Simulation summary

Task: estimate the DFT-r2SCAN result for an H atom (no metal; nearest O at 2.44 and 2.65 Å; H at 0.748 Å) at an O vacancy with two H 2.4 and 2.7 Å away (charge +1; as H2; the missing O was bonded to 1 In, 1 Ga and 1 Zn; the metals nearest to the vacant site are Ga at 2.0 Å, Zn at 2.0 Å, In at 2.9 Å, Ga at 3.1 Å and Ga at 3.2 Å) in amorphous In-Ga-Zn oxide (In:Ga:Zn = 1:2:1) (remark: not checked against measurements; a learned potential made the glass; this form is never the stable one in HSE06).
Answer: ¹H a_iso 42.7 MHz, principal hyperfine parameter Aii of ¹H (smallest in magnitude) 40.1 MHz, principal hyperfine parameter Aii of ¹H (second largest in magnitude) 41.8 MHz and strongest principal hyperfine coupling to the hydrogen-1 nucleus 46.3 MHz

Q: What does HSE06 on r2SCAN geometries give for an H atom (neighbours Zn at 1.68 Å (which has 3 O), Zn at 1.68 Å (3 O); nearest O at 2.87 and 2.94 Å) at an O vacancy holding one H (charge 0; as H on metal; the missing O was bonded to 1 In and 2 Zn; nearest metals Zn at 1.6 Å, Zn at 2.0 Å, In at 2.1 Å, Zn at 3.8 Å and In at 4.0 Å) in a-InGaZnO₄ at a low density of 5.24 g/cm³ (remark: not checked against measurements; a learned potential made the glass; it may ionize in a larger cell; this form is never the stable one in HSE06)?
A: The ¹H a_iso is 99 MHz, the principal hyperfine parameter Aii of ¹H (smallest in magnitude) is 93.0 MHz, the principal hyperfine parameter Aii of ¹H (second largest in magnitude) is 94.0 MHz and the strongest principal hyperfine coupling to the hydrogen-1 nucleus is 109 MHz.

Q: What does DFT-r2SCAN give for an H atom (neighbours Zn at 1.72 Å (which has 3 O), Zn at 1.79 Å (3 O); nearest O at 2.59 and 2.70 Å) at an O vacancy holding one H (charge 0; as H on metal; the missing O was bonded to 1 In, 1 Ga and 2 Zn; nearest metals Ga at 1.6 Å, In at 2.0 Å, Zn at 2.6 Å, Zn at 2.7 Å and Zn at 2.7 Å) in amorphous mixed oxide of indium, gallium and zinc in the atomic proportions 5:1:6 (remark: not checked against measurements; a learned potential made the glass; it may ionize in a larger cell; this form is never the stable one in HSE06)?
A: The ¹H a_iso is 111 MHz, the principal hyperfine parameter Aii of ¹H (smallest in magnitude) is 107 MHz, the principal hyperfine parameter Aii of ¹H (second largest in magnitude) is 109 MHz and the strongest principal hyperfine coupling to the hydrogen-1 nucleus is 118 MHz.